Computed values

compound  space group  system  theory  remark  net μ_spin per cell [Bohr magnetons]  max. atomic spin moment m_s [Bohr magnetons]
Ga8Se5S3  P1  Br substituting for S (site 2 of 3), 1 in 6  PBE+D3(BJ)  doubtful: the moment doesn't fit the electron count, so bands are partly filled on this k-mesh  0.704  0.037